* triclinic Ce1 Cl8 Na2 Np1 (P1̄): r²SCAN+U energy above the convex hull 59 meV per atom, mass density 3.30 g/cc
* triclinic C₄H₈N₁₀O₆ (P1̄): r²SCAN+rVV10 mean C Bader volume 7.5 Å^3, mean H Bader volume 2.7 Å^3, mean O Bader volume 14.8 Å^3, mean N Bader volume 11.9 Å^3
* triclinic La3 O21 Ru3 Sr8 (P1): DFT-r2SCAN electron effective mass for density of states calculations 9.8 m0, effective density of states in the conduction band at 300 K 7.6e+20 cm⁻³, energy distance to the next-lowest conduction band with the same spin orientation 0.01 eV, hole DOS effective mass 13 m0, 300 K effective density of valence-band states N_V 1.1e+21 cm⁻³, energy separation to the next valence band of the same spin 0.05 eV
* monoclinic P6 Sc5 Y1 (C2/m): DFT-r2SCAN imaginary part of the interband dielectric function at 3 eV 11, imaginary part of the interband dielectric function at 5 eV 9.4
* tetragonal Am1 O4 Sr1 V1 (I4mm): r²SCAN+U real permittivity ε′ at 633 nm 2.5, imaginary permittivity ε″ at 633 nm 0.25
* NiCo2S4 (Fd-3m): DFT-r2SCAN CIE L* 78, a* -5, CIELAB b* (+ yellow, − blue) 6, metric chroma C*_ab 8
* trigonal Mn2 O9 Sc1 Sr3 (P3̄m1): DFT-HSE06 largest sphere-integrated Mn moment magnitude 2.50 Bohr magnetons, largest sphere-integrated O moment magnitude 0.22 Bohr magnetons
* orthorhombic F1 Fe1 O1 (Pnma): r²SCAN+U 44 component of the elastic stiffness tensor in Voigt notation 48.1 GPa, 55 component of the elastic stiffness tensor in Voigt notation 25.2 GPa, 66 component of the elastic stiffness tensor in Voigt notation 58.1 GPa